trigonal BaMnOsO6 (barium manganese osmium oxide) (space group P-31c, No. 163) / PBEsol / net spin moment 0.33 μB/atom
rhombohedral HfTi2Cr2N5 (hafnium titanium chromium nitride) (space group R3m, No. 160) / r2SCAN / net spin moment 0.45 μB/atom